Calculated properties

| formula | case | method | remark | result |
|---|---|---|---|---|
| hydrogen interstitial (H_i) in a-In-Ga-Zn-O with In:Ga:Zn = 3:1:2 | sample #3, 168 atoms | HISS | a learned potential made the glass; the activation energy is too high, to judge by measurements; corrected for the glass's own relaxation | long-range Em from the lowest-energy site in the +1 charge state 1.52 eV |
| InGaZnO4 (amorphous, low density, 4.75 g/cm³) | In atom (bonded to 5 O at 2.07 to 2.24 Å), defect-free, melt-quenched sample 7 | LAK on r²SCAN geometries | such values missed their lab check, which had only other elements; a learned potential made the glass | nuclear quadrupole interaction constant C_Q(¹¹⁵In) -100 MHz |
| step AlH3I* + Cu* → AlH2I* + CuH* on the Al-terminated (001) facet of the θ phase of CuAl2 | - | optB88-vdW//rev-vdW-DF2 | the same calculation in rev-vdW-DF2 missed its lab check; the surface itself rearranges | ΔE‡ from the separately adsorbed reactants 0.34 eV |
| gas-phase ion-pair formation e⁻ + BBr3(thf) → BBr2(thf)⁺ + Br⁻ + e⁻ | thf: tetrahydrofuran | PBE0-D3(BJ)//ωB97X-D3(BJ) | not checked against measurements | thermochemical reaction threshold ΔE(0 K) 5.85 eV |